r2SCAN meta-GGA run on MgRu2Ge2 (P4/mbm) finished: permittivity at 633 nm (ε1) = 2.2, permittivity at 633 nm (ε2) = 13
r2SCAN meta-GGA run on Ga6Pd5 (Immm, No. 71) finished: nearest neighbours (Pd–Ga) = 2.58 Å
r2SCAN meta-GGA run on CuScSe2 (C2/m) finished: mean Bader basin volume (Cu) = 13.8 Å³, mean Bader basin volume (Sc) = 10.8 Å³, mean Bader basin volume (Se) = 29.8 Å³
r2SCAN+rVV10 run on Ca2RhSb2 (C2/m) finished: electrons per atom (filled shells, Rh 4d) = 8.7, band centre from the Fermi level (filled shells, Rh 4d) = -2.35 eV, electrons per atom (filled shells, Sb 5s) = 1.7, band centre from the Fermi level (filled shells, Sb 5s) = -9.94 eV, electrons per atom (filled shells, Sb 5p) = 4.1, band centre from the Fermi level (filled shells, Sb 5p) = -3.25 eV
r2SCAN meta-GGA run on Ru5MoTi6 (Immm, No. 71) finished: absorption of a small sphere in water (400 to 700 nm) = 7.5 μm²/μm³, absorption of a small sphere in water (700 to 1350 nm) = 4.0 μm²/μm³
r2SCAN+U run on MoYCa2O6 (P2_1/c, No. 14) finished: electrons per atom (filled shells, Y 4d) = 1.3, band centre from the valence band top (filled shells, Y 4d) = -4.18 eV, electrons per atom (filled shells, Mo 4d) = 3.5, band centre from the valence band top (filled shells, Mo 4d) = -5.08 eV, electrons per atom (filled shells, O 2p) = 5.1, band centre from the valence band top (filled shells, O 2p) = -3.62 eV
r2SCAN meta-GGA run on Rh4Zr3P4 (Immm, No. 71) finished: reflectance (450 nm) = 50 %, reflectance (550 nm) = 50 %, reflectance (633 nm) = 50 %, reflectance (650 nm) = 49 %
r2SCAN meta-GGA run on In3Zr2Mg3 (Pmmm, No. 47) finished: elastic constant (C11) = 137 GPa, elastic constant (C12) = 39.0 GPa, elastic constant (C13) = 52.5 GPa, elastic constant (C22) = 134 GPa, elastic constant (C23) = 44.1 GPa, elastic constant (C33) = 139 GPa
r2SCAN meta-GGA run on CdMgS2 (Pna2_1, No. 33) finished: hole mass (along c) = 1.6 m_e, hole mass (along a) = 1.9 m_e, hole mass (along b) = 2.0 m_e
r2SCAN+rVV10 run on C16H18S2 (P-1, No. 2) finished: distance to the next valence band = 0.03 eV
r2SCAN meta-GGA run on Li3CuTe2 (Ibam) finished: energy above hull = 51 meV/atom, cohesive energy = 3.06 eV/atom, density = 4.52 g/cm³, formation energy with spin-orbit coupling = -0.857 eV/atom
r2SCAN meta-GGA run on Ga5AuSr2 (Cmcm, No. 63) finished: width of hyperbolic range = 0.00 eV, mean interband ε2 from 800 to 2500 nm = 45
r2SCAN meta-GGA run on GaSc3O (Cmcm, No. 63) finished: volume = 16.6 Å³/atom
r2SCAN+U run on YNiSO7H3 (Pnma, No. 62) finished: distance to the next valence band of its spin = 0.00 eV
r2SCAN meta-GGA run on Ti2Nb2Co (I4/mmm) finished: field gradient Vzz (Ti) = 1.43 ×10²¹ V/m², field gradient's asymmetry (Ti) = 0.00, quadrupole coupling size (Ti) = 8.52 MHz, highest NQR line (Ti) = 1.83 MHz, field gradient Vzz (Nb) = 1.74 ×10²¹ V/m², field gradient's asymmetry (Nb) = 0.00
r2SCAN meta-GGA run on AlFe9La2 (Cmmm, No. 65) finished: resistivity times mean free path along worst axis = 20.1 ×10⁻¹⁶ Ω m², spin polarisation of current = 33 %
r2SCAN meta-GGA run on CoTaB3 (Cmcm, No. 63) finished: shear modulus = 214 GPa, Young's modulus = 523 GPa, Poisson ratio = 0.22, density = 10.5 g/cm³, hydrostatic bulk modulus = 313 GPa, universal anisotropy index = 0.06
r2SCAN meta-GGA run on Fe5Ta (F-43m, No. 216) finished: permittivity at 633 nm (ε1) = -0.59, permittivity at 633 nm (ε2) = 32
r2SCAN + SOC run on Sn2Fe (I4/mcm, No. 140) finished: magnetic anisotropy constant = 0.68 MJ/m³, magnetic anisotropy energy = 0.24 meV per magnetic atom
r2SCAN meta-GGA run on ScHf4N4 (I4/m) finished: volume = 12.9 Å³/atom
r2SCAN meta-GGA run on RuNbTa2 (P4/mmm, No. 123) finished: interband ε2 (3 eV) = 17, interband ε2 (5 eV) = 16
r2SCAN+rVV10 run on HgNa2Se2 (I4/mmm, No. 139) finished: formation energy = -0.85 eV/atom
r2SCAN meta-GGA run on PdNi3Y2Ge4 (P-4m2, No. 115) finished: shear modulus = 53.6 GPa, Young's modulus = 142 GPa, Poisson ratio = 0.32, density = 7.65 g/cm³, hydrostatic bulk modulus = 132 GPa, universal anisotropy index = 0.44
r2SCAN meta-GGA run on Sn3ZnNb12 (Pmmm, No. 47) finished: mean Bader charge (Nb) = 0.31 e, mean Bader charge (Zn) = -0.70 e, mean Bader charge (Sn) = -0.99 e